Computed values

- Zn3Cu2La in P6/mmm: r2SCAN meta-GGA mean atomic volume 16.8 Å³/atom
- CsGeF3 in R3m: r2SCAN+rVV10 ρ_calc 4.29 g cm⁻³, energy above the lowest-energy combination of other phases 103 meV/atom, E_coh per atom 4.15 eV atom⁻¹
- wurtz-stannite CdLi2SiS4: r2SCAN meta-GGA mean atomic volume 20.7 Å³/atom
- CuMnThGe2 in P4_2/mmc: DFT (PBE) magnetic moment 0.62 μB/atom